First-principles data

G0W0 from r2SCAN run on B8 magnesium telluride, start: r²SCAN finished: minimum direct gap from r²SCAN-based G₀W₀ = 3.40 eV, ΔE_g (direct minus fundamental, G0W0 from r²SCAN) = 1.31 eV [experiment: MgTe (zincblende, F-43m): band gap = 3.4 eV (direct, low temperature)]
G0W0 from r2SCAN run on ordered MgSn0.5Si0.5P2 (I-4), start: r²SCAN finished: minimum direct gap from r²SCAN-based G₀W₀ = 2.55 eV, ΔE_g (direct minus fundamental, G0W0 from r²SCAN) = 0.00 eV